Simulation summary

the aqueous cleavage of the Si-O bond of SiF3-OSiH3 (a cluster model of SiO2) by OH⁻, 3 further explicit waters, etchant at 1 mol/L, associative path by DLPNO-CCSD(T)/CBS//B3LYP-D4 plus ωB97M-V/SMD solvation (remark: this method missed its lab check; no saddle was found, so a constrained structure stands in for it; in ωB97M-V/SMD it lies below a neighboring minimum, so is no barrier from that side) → Gibbs energy of the first transition state relative to the separated reactants (Si-O forms and H transfer, 25 °C) 36.2 kJ/mol
amorphous In-Ga-Zn oxide (In:Ga:Zn = 5:1:3), O atom (bonded to 1 In, 1 Ga and 2 Zn; to 1 Ga and 2 Zn without the defect; 2.77 Å from the defect) at interstitial H (charge -1; as H on metal; nearest metals In at 1.8 Å, Ga at 2.0 Å, Ga at 2.6 Å, Zn at 2.8 Å and In at 3.4 Å) by LAK on r2SCAN geometries (remark: such values missed their lab check; a learned potential made the glass; usually not the lowest form at this charge) → quadrupole coupling C_Q of ¹⁷O -2.90 MHz
clean 2-layer Ge/Si(001)-2×1, reaction Si2H6(g) → SiH3* + SiH3* (dissociative adsorption; the two halves go to neighbouring atoms of two dimers in one row) at whichever two nearby dimer atoms give the lowest path (bare Ge and bare Ge), 2.36 nm² surface cell by r2SCAN+rVV10 → length of the new Si-Ge bond in the product (shorter of two) 2.37 Å, length of the new Si-Ge bond in the product (longer of two) 2.39 Å
wurtzite AlN with Er on 25% of the cation sites, stress-free, one quasi-random Al36Er12N48 cell, single domain by DFT-HSE06 (remark: not checked against measurements) → piezoelectric constant e33 1.93 C/m², piezoelectric constant e31 -0.73 C/m², piezoelectric constant e15 -0.36 C/m², piezoelectric constant e31,f of a clamped film -1.62 C/m²
gaseous PtBr4⁻, doublet, anion of: platinum tetrabromide by ωB97X-D3(BJ) → Hirshfeld charge on the Pt atom 0.26 e, least positive Hirshfeld charge on one Br atom -0.38 e, most positive Hirshfeld charge on one Br atom -0.25 e, Hirshfeld spin population on the Pt atom 0.62, lowest Hirshfeld spin population on one Br atom 0.00, highest Hirshfeld spin population on one Br atom 0.20
W/o-Hf₀.₅Zr₀.₅O₂/W stack in short circuit ((001)-oriented Pca2_1 film, (110)-oriented metal), 8 cation monolayers, ordered alloy, bcc W epitaxially strained to the film, abrupt interfaces, single domain, cubic fluorite reference for P, modified top interface (outermost cations all La, 1/2 O vacancies per outermost cation), P directed from the top electrode into the film by r2SCAN+rVV10 (remark: not checked against measurements) → out-of-plane polarization in the film's middle as a share of the bulk's 97 %
Si₃N₄ on polar-face Al₀.₂₅Ga₀.₇₅N, N atom (bonded to 3 Si at 1.74 to 1.82 Å; 1.8 Å from the defect's centre; 1.8 Å into the amorphous Si3N4 from the interface at the N face (000-1) of Al0.25Ga0.75N) at a Si dangling bond (backed by three N) (charge 0; spin moment 1 μB; 1.0 Å into the amorphous Si3N4 from the interface at the N face (000-1) of Al0.25Ga0.75N) in a stack by r2SCAN ΔSCF on HSE06 geometries (remark: atoms' shifts narrowly missed their lab check; one small model of the interface; the mean of any spin-split line) → core-level N 1s binding-energy shift (relative to the same atom without the defect) -0.09 eV
InGaZnO₄ (amorphous, low density, 5.24 g/cm³), O atom (bonded to 1 In, 1 Ga and 1 Zn; 2.90 Å from the defect) at interstitial H (charge -1; as H on metal; nearest metals Zn at 1.6 Å, Zn at 1.7 Å, In at 3.3 Å, Zn at 3.4 Å and Zn at 3.4 Å) by DFT-r2SCAN (remark: such values missed their lab check; a learned potential made the glass; usually not the lowest form at this charge) → quadrupole coupling C_Q of ¹⁷O 5.30 MHz, field-gradient asymmetry η 0.42
pristine (0001) facet of alpha-Al₂O₃, band of the antisymmetric C-H stretch of CH3 bonded to N (one mode per cell) at the reacting site after the step SiMe3(NMe2) → SiMe3* + NMe2*, cell area 1.4 nm² by DFT-PBEsol (remark: the product may have lower forms) → mean length of the stretching bonds 1.105 Å
a Si dangling bond (backed by three O) with added F near the interface of SiO2 on Si0.75Ge0.25(110) strained to Si, 4.3 Å into the amorphous SiO2 from interface 2 by DFT-HSE06 (remark: one site in one model; the site was built around H, so may be tight; a lower structure may be missing; not checked against measurements) → passivation reaction energy (negative if exothermic) exchanging atoms with F2 molecules (Fermi level at mid-gap of Si0.75Ge0.25) -6.01 eV, passivation reaction energy (negative if exothermic) from HF, releasing 1/2 H2 (Fermi level at mid-gap of Si0.75Ge0.25) -3.10 eV
dissociation of adsorbed CH₃C(C)CH into adsorbed CH₃C(C)C and H on Ru(0001) by RPBE//rev-vdW-DF2 (remark: not checked against measurements) → reaction energy (each species adsorbed separately) 0.14 eV
OH/H-terminated Si(100)-(2×1) (one of each per dimer, all OH on the same side of the row) after replacement of 2.5 OH per nm² by Cl, recoil ejection of Cl from the surface, 1.18 nm² slab at 0 K, Cl launched along the outward normal from 0.16 Å below the top atom, 1 bond to substrate Si by r2SCAN molecular dynamics (remark: this method missed its lab check on differences between elements' cohesive energies; from the kinematics of one elastic head-on hit from behind, so not a sputtering threshold) → minimum He ion energy to give the threshold recoil 13.6 eV, minimum Ne ion energy to give the threshold recoil 5.37 eV, minimum Ar ion energy to give the threshold recoil 4.98 eV, minimum Kr ion energy to give the threshold recoil 5.94 eV, minimum Xe ion energy to give the threshold recoil 7.41 eV, minimum electron energy to give the threshold recoil 74.7 keV
gas-phase dissociation SiCl3(dmp) → SiCl2(dmp) + Cl, dmp: 3-dimethylaminopropyl by ωB97M-V//ωB97X-D3(BJ) (remark: not checked against measurements) → bond dissociation energy at 0 K 4.60 eV
clean W(110), reaction Hf(NMe2)4 → C8H23HfN4* + H* (by C-H scission; Hf(NMe2)4 = tetrakis(dimethylamido)hafnium) at a full inhibitor layer of methanethiol (bound by MeSH → CH3S* + ½ H2; 8.1 per nm²), less one molecule per cell,, at a gas pressure of 10 Pa, in a 1.48 nm² simulation cell by transition-state theory on optB88-vdW//r2SCAN+rVV10 (remark: not checked against measurements; a product has no bond to the surface, and might desorb; an unconfirmed saddle; the reference layer relaxed to a lower form; with estimated vibrations) → log10 of the reverse rate constant in s⁻¹ (250 °C) -5.2
one Zn atom on free-standing monolayer h-BN with a six-atom hole (one ring) whose 6 rim atoms each carry one H by r2SCAN+rVV10 (remark: this method missed its lab check) → binding energy (at its deepest site, against the free atom, positive if bound) 0.16 eV, energy relative to the free atom (at the transition state for passing through) 1.32 eV, energy relative to bulk Zn (at its deepest site) 1.53 eV, energy relative to bulk Zn (at the transition state for passing through) 3.00 eV, energy relative to an adatom on the pristine sheet (at its deepest site) -0.02 eV, energy relative to an adatom on the pristine sheet (at the transition state for passing through) 1.46 eV
hydroxylated α-cristobalite SiO₂(101) (single silanols, 4.9 OH/nm²), band of the rock of CH3 bonded to N (the 3rd highest in wavenumber of 4 such; one mode per cell) at the reacting site after the step O-H* + SiMe2(NMe2)2 → O-SiMe2(NMe2)* + HNMe2, cell area 1.6 nm² by DFT-PBEsol (remark: such values missed their lab check in r2SCAN+rVV10; the product may have lower forms) → harmonic wavenumber 1064 cm-1
bond-breaking step that turns adsorbed HCHO into adsorbed CH₂ plus oxygen adatom on Al/Rh-terminated RhAl(110) by RPBE//rev-vdW-DF2 → activation barrier from the adsorbed reactant 0.58 eV, energy of the transition state relative to the gas-phase reactant 0.11 eV
transition state for the gas-phase protolysis reaction Al(CH₃)₃ + HCOOH → Al(HCOO)(CH₃)₂ + CH₄, singlet reaction channel by ωB97X-D3(BJ) → H-C distance (forming bond) 1.49 Å, H-C Mayer bond order (forming bond) 0.38
clean TiN(100) surface, reaction MoF6 → MoF6* (between the inhibitors) at a full inhibitor layer of butanal (bound by butanal → C4H7O* + ½ H2; 5.6 per nm²), at a gas pressure of 10 Pa, in a 1.78 nm² simulation cell by transition-state theory on rev-vdW-DF2//r2SCAN+rVV10 (remark: not checked against measurements; from a constrained structure, not a true saddle; the adsorbed precursor is ionized, so this holds only at about one per cell; the top may be a constrained point on the way into the layer; with estimated vibrations) → log10 of the net rate per site in s⁻¹, ignoring competing reactions (250 °C) 2.0, log10 of the net rate per site in s⁻¹, ignoring competing reactions (400 °C) 1.7, log10 of the net rate per site in s⁻¹, ignoring competing reactions (550 °C) 0.2
N(CH₃)₂-covered Si-terminated HfSi(210) surface (cell axes b < c < a), surface cell area 1.07 nm² by rev-vdW-DF2 (remark: the surface itself rearranges) → work function (6.5 per nm²) 3.17 eV, mean Bader charge per adsorbate (6.5 per nm²) -0.65 e
free pair of neutral oxygen and thallium atoms, b = 0 trajectory on the lowest electronic state found, as a function of relative translational energy by scalar-relativistic ωB97M-V (remark: not checked against measurements; lacks spin-orbit coupling, which matters here) → distance of closest approach (at 1 eV) 1.546 Å, distance of closest approach (at 3 eV) 1.484 Å, distance of closest approach (at 10 eV) 1.353 Å, distance of closest approach (at 30 eV) 1.176 Å, distance of closest approach (at 100 eV) 0.938 Å, distance of closest approach (at 300 eV) 0.716 Å
FeB-type ZrSi, r2SCAN-optimized geometry with lattice parameters b < c < a by r2SCAN+SOC → mean Fermi velocity 5.07 ×10⁵ m/s
LaPd₂Al₂ in P4/nmm, tetragonal, r2SCAN lattice parameters and atomic positions by LAK → product ρλ of resistivity and mean free path (constant mean free path, along a) 9.47 ×10⁻¹⁶ Ω m², product ρλ of resistivity and mean free path (constant mean free path, along c) 38.2 ×10⁻¹⁶ Ω m², product ρλ of resistivity and mean free path (constant mean free path, from the conductivity's mean over directions) 12.6 ×10⁻¹⁶ Ω m²
SiO₂ glass with six Si atoms per OH group (represented by Si₃₆O₇₅H₆), reaction Si-O + H2 → Si-H + H-O of one molecule with one Si-O bond, site selected for a low-lying product state, Si–O distance 1.63 Å, first shell of 4 O for the attacked Si and 2 Si for the leaving O, Si–O–Si = 125° by r2SCAN on r2SCAN+rVV10 geometries (remark: barely checked against measurements; the glass is a bond-switching model; probably about 0.2 eV too low, to judge by coupled cluster on molecules) → transition-state energy (relative to the free gas and the empty glass) 2.61 eV, activation barrier (from the molecule's lowest state beside the bond) 2.32 eV